- Nb5Ru [Cmmm, no. 65], (101) face: r2SCAN meta-GGA workfunction 3.78 eV
- GaTi6N3 [P21/m], (20-1) surface: r2SCAN meta-GGA workfunction 4.28 eV
- perovskite-type EuRh3B, (310) face: r²SCAN+rVV10 workfunction 3.88 eV
- KSn3Te4 [Cmmm, no. 65], (010) face, another cut: DFT (PBEsol) workfunction 4.38 eV
- A15 Nb, (210) face: r2SCAN meta-GGA workfunction 3.90 eV [observed: Nb (bcc, Im-3m): work function = 4.3 eV]
- Hf2Ni3Al5 [Cmc21], (100) surface, no spin: r2SCAN meta-GGA workfunction 4.62 eV
- Sc4P3Te [P63/mmc, no. 194], (10-12) face: r2SCAN meta-GGA workfunction 3.95 eV
- RbMo3Te3 [P63/m, no. 176], (12-30) face: r²SCAN+rVV10 workfunction 3.59 eV
- Fe5SiB2 [I4/mcm], (102) surface: r2SCAN meta-GGA workfunction 4.67 eV
- Nb6PdPt [Pm-3], (321) surface: r2SCAN meta-GGA workfunction 3.93 eV
- RuB4 [Pmmn], (110) surface: r2SCAN meta-GGA workfunction 5.36 eV
- V8N [C2/m, no. 12], (100) face: r2SCAN meta-GGA workfunction 4.64 eV
- Fe8Co2Si [C2/m, no. 12], (51-1) face: r2SCAN meta-GGA workfunction 4.81 eV
- BaPt2Al [Pmmn], (001) surface: r2SCAN meta-GGA workfunction 1.77 eV
- RuSb [Pnma, no. 62], (001) face: r²SCAN+rVV10 workfunction 4.67 eV
- Ba3Sn5 [Cmcm], (221) surface: DFT (PBEsol) workfunction 2.72 eV